Calculated properties

Q: What does r2SCAN give for the (100) surface of Ba4Bi2O (I4/mmm) (remark: the crystal distorts in a learned potential)?
A: The depth of the valence band maximum below the vacuum level in semilocal DFT is 2.77 eV and the depth of the conduction band minimum below the vacuum level in semilocal DFT is 1.88 eV.

Task: estimate the r2SCAN+D3 result for a Te2SO7(0 1 0) slab (Pmn21, no. 31).
Answer: depth of the valence band maximum below the vacuum level in semilocal DFT 8.55 eV and depth of the conduction band minimum below the vacuum level in semilocal DFT 4.47 eV

Q: What does r2SCAN+rVV10 give for the (510) surface of Sr2CuF6 (Cmce)?
A: The depth of the valence band maximum below the vacuum level in semilocal DFT is 6.03 eV and the depth of the conduction band minimum below the vacuum level in semilocal DFT is 4.59 eV.

Experiment gives CdSnP2 (chalcopyrite, I-42d) an electron affinity of 4.41 eV.
Task: estimate the r2SCAN+rVV10 result for a chalcopyrite CdSnP2(1 1 0) slab (I-42d, no. 122) (atoms: as cut).
Answer: depth of the valence band maximum below the vacuum level in semilocal DFT 5.18 eV and depth of the conduction band minimum below the vacuum level in semilocal DFT 4.37 eV

Q: What does r2SCAN+rVV10 give for a SrCuScTe3(0 1 1) slab (Cmcm, no. 63) (atoms: as cut)?
A: The depth of the valence band maximum below the vacuum level in semilocal DFT is 4.35 eV and the depth of the conduction band minimum below the vacuum level in semilocal DFT is 3.89 eV.

Q: What does r2SCAN+rVV10 give for an α-Nd2S3(0 1 0) slab (atoms: as cut, against: water) (remark: 4f levels left out)?
A: The depth of the valence band maximum below the vacuum level in semilocal DFT is 4.21 eV, the depth of the conduction band minimum below the vacuum level in semilocal DFT is 3.29 eV, the driving force for photocatalytic hydrogen evolution at pH 7 (semilocal DFT) is 0.74 eV, the semilocal DFT driving force for water oxidation at pH 7 is -1.05 eV and the limiting overpotential available for splitting neutral water from non-hybrid DFT is -1.05 eV.

Task: estimate the r2SCAN+rVV10 result for a Cs2NaAlP2(1 0 1) slab (Ibam, no. 72).
Answer: depth of the valence band maximum below the vacuum level in semilocal DFT 3.11 eV and depth of the conduction band minimum below the vacuum level in semilocal DFT 1.35 eV

Task: estimate the r2SCAN+rVV10 result for an Ag2CdSiTe4(1 0 2) slab (I-42m, no. 121).
Answer: depth of the valence band maximum below the vacuum level in semilocal DFT 5.22 eV and depth of the conduction band minimum below the vacuum level in semilocal DFT 4.56 eV

Task: estimate the r2SCAN result for the (111) surface of Mg2ZrO4 (Pbam).
Answer: depth of the valence band maximum below the vacuum level in semilocal DFT 6.18 eV and depth of the conduction band minimum below the vacuum level in semilocal DFT 1.80 eV

Q: What does r2SCAN+rVV10 give for a Sr3Al2O6(1 0 0) slab (P21/c, no. 14)?
A: The depth of the valence band maximum below the vacuum level in semilocal DFT is 3.55 eV and the depth of the conduction band minimum below the vacuum level in semilocal DFT is -0.94 eV.

Task: estimate the r2SCAN+rVV10 result for the (001) surface of Ba3Al3N5 (P-1).
Answer: depth of the valence band maximum below the vacuum level in semilocal DFT 3.51 eV and depth of the conduction band minimum below the vacuum level in semilocal DFT 1.44 eV

Task: estimate the r2SCAN+rVV10 result for a Na2Y2B2TeO10(0 1 0) slab (P21/c, no. 14).
Answer: depth of the valence band maximum below the vacuum level in semilocal DFT 5.78 eV and depth of the conduction band minimum below the vacuum level in semilocal DFT 1.88 eV